First-principles data

According to DFT (r2SCAN), HfZrRu2Sb2 (P-4m2) has an a of 4.453 Å, a c-axis lattice parameter of 6.303 Å, a calculated density of 9.506 g/cm^3, a mean distance to the closest neighbouring atom of 2.725 Å, a minimum first-shell coordination distance d<sub>min</sub> of Hf of 2.720 Å and a d<sub>max</sub> from Hf to its first coordination shell of 2.720 Å.
According to DFT-PBEsol, Al<sub>4</sub>AsSbBi<sub>2</sub> (P2/m) (pressurized to 1 GPa) has an a of 6.772 Å, a cell parameter along the b axis of 3.876 Å, a c-axis lattice parameter of 7.249 Å, a calculated density of 6.620 g/cm^3, a mean distance to the closest neighbouring atom of 2.743 Å and a minimum first-shell coordination distance d<sub>min</sub> of Al of 2.649 Å.
At the DFT (r2SCAN) level, HfCo2Al (I4/mmm) shows an a of 4.245 Å, a c-axis lattice parameter of 5.997 Å, a calculated density of 9.939 g/cm^3, a mean distance to the closest neighbouring atom of 2.598 Å and a mean bond length at the Al site for 8-fold coordination of 2.598 Å.
At the DFT (r2SCAN) level, CsRb<sub>2</sub>YI<sub>6</sub> (cesium rubidium yttrium iodide) (R3) shows an a of 9.026 Å, a c-axis lattice parameter of 23.10 Å, a calculated density of 3.527 g/cm^3 and a mean distance to the closest neighbouring atom of 3.244 Å.
According to DFT (r2SCAN), Mg<sub>2</sub>Rh<sub>2</sub>Ge (magnesium rhodium germanide) (C2/m) has an a of 8.746 Å, a cell parameter along the b axis of 5.614 Å, a c-axis lattice parameter of 3.794 Å, a calculated density of 6.465 g/cm^3, a mean distance to the closest neighbouring atom of 2.551 Å and a mean bond length at the Mg site for 6-fold coordination of 2.800 Å.
At the DFT (r2SCAN) level, Hf6CNO (P312) (-1.5% uniaxial strain along [1-100]) shows an a of 5.550 Å, a c-axis lattice parameter of 5.156 Å, a calculated density of 13.31 g/cm^3, a mean distance to the closest neighbouring atom of 2.240 Å, a minimum first-shell coordination distance d<sub>min</sub> of O of 2.271 Å and a d<sub>max</sub> from O to its first coordination shell of 2.305 Å.
According to DFT (r2SCAN), CaMg<sub>5</sub>Se<sub>6</sub> (calcium magnesium selenide) (C2/m) (-0.5% biaxial strain parallel to (100)) has an a of 6.817 Å, a cell parameter along the b axis of 11.73 Å, a c-axis lattice parameter of 6.766 Å, a calculated density of 4.132 g/cm^3, a mean distance to the closest neighbouring atom of 2.705 Å and a minimum first-shell coordination distance d<sub>min</sub> of Ca of 2.865 Å.
At the DFT (r2SCAN) level, MnCuGa intermetallic (P6<sub>3</sub>/mmc) shows an a of 4.162 Å, a c-axis lattice parameter of 5.429 Å, a calculated density of 7.675 g/cm^3, a mean distance to the closest neighbouring atom of 2.507 Å, a minimum first-shell coordination distance d<sub>min</sub> of Cu of 2.403 Å and a d<sub>max</sub> from Cu to its first coordination shell of 2.760 Å.